Simulation summary

We ran r2SCAN+rVV10 on CoVSe₄ (Cm) and found that its volume per atom is 19.3 Å³/atom. When the (100) surface of MgCl2·H2O (Pnma) (ending in Cl over H, from the bulk band edges) is calculated with HSE, the valence band maximum below the vacuum level is 8.52 eV. We ran r²SCAN on the Ca₂CuZn₂P₃(101̄2) surface (P6₃/mmc) (top layer a half-occupied layer of Ca, then Cu (out of CuP₂), 2 P (out of CuP₂), Zn, a half-occupied layer of Ca and Zn) and found that its WF is 2.88 eV. We ran r2SCAN with HSE06 band edges on a nickel substitutional on magnesium (Ni_Mg) in ordered MgSiAs₁.₅P₀.₅ (C2) and found that its trap level Et − Ev (+1/0) is 0.20 eV, its trap depth Ec − Et (+1/0) is 1.63 eV, its trap level Et − Ev (0/-1) is 1.15 eV and its trap depth Ec − Et (0/-1) is 0.68 eV. When the half-Heusler ThNiSn(100) surface (top layer a half-occupied layer of Ni, then ThSn) is calculated with r²SCAN, the surface relaxation Δz of the outer Ni atoms (relative to the slab center, outward positive) is -0.69 Å. When a carbon–silicon divacancy (V_C–V_Si) in 4H-carborundum is calculated with r²SCAN, the trap level Et − Ev (+1/0) is 0.63 eV, the trap level Et − Ev (0/-1) is 1.61 eV, the trap level Et − Ev (-1/-2) is 1.98 eV and the trap level Et − Ev (-2/-3) is 2.65 eV. When a tin substitutional on antimony (Sn_Sb) in Hf₂Pd₂AlSb (I4̄2d) is calculated with r2SCAN with HSE06 band edges, the trap level Et − Ev (0/-1) is 0.05 eV and the trap depth Ec − Et (0/-1) is 0.64 eV. When the cubic rubidium nickel trifluoride(110) surface (top layer a half-occupied layer of F, then RbNiF) is calculated with r2SCAN+U, the sphere-integrated magnetic moment of the topmost nickel atoms is 1.67 μB. We ran r2SCAN+rVV10 with HSE06 band edges on a tellurium vacancy (V_Te) in CsLiHgTe₂ (I4̄m2) and found that its unpaired-spin count for q = +2 is 0.00, its unpaired-spin count for q = 0 is 0.00, its unpaired-spin count for q = -1 is 1 and its unpaired-spin count for q = -2 is 0.00. When the Cu₂MoO₄(111) surface (Fddd) (top layer a half-occupied layer of Cu, then CuO₃, from the bulk band edges) is calculated with HSE, the electron affinity is 3.46 eV. When the Ti₆CO₃N₂(001) surface (C2/m) (top layer Ti, then O, Ti and C and, on the other side, top layer N, then Ti, O, Ti and N) is calculated with r²SCAN, the avg. surface energy γs is 2.37 J/m2 and the average isotropic surface stress (positive = tensile) is 2.5 N/m. We ran r²SCAN on the (010) surface of V2S3 (P-1) (ending in VS2 over V2S2) and found that its surface relaxation Δz of the outer V atoms (relative to the slab center, outward positive) is -0.48 Å and its surface relaxation Δz of the outer S atoms (relative to the slab center, outward positive) is 0.13 Å.